First-principles data

compound, space group, case, theory, remark, result
InSnSb, P63mc, +1.2% uniaxial strain along [0001], DFT-PBEsol, -, density of states within about 0.2 eV of the Fermi energy 0.437 states/eV per atom; energy relative to the unstrained structure 0.471 meV/atom; uniaxial normal stress (compression negative) 0.468 GPa
PbSn2ZnSeS3, Cm, -, PBEsol0+SOC, -, "energy of mixing ΔE_mix (reference states: PbSn2ZnS4 and PbSn2ZnSe4, both in space group Cm) 0.236 meV/atom"
Mg3Cu2Tl, P4/mmm, -, TM, doubtful: the cell isn't fully relaxed, density of states within about 0.2 eV of the Fermi energy 0.282 states/eV per atom
Rb2In4IClBr4, Cmmm, -, hybrid DFT (HSE06), -, effective mass of electrons 0.40 m0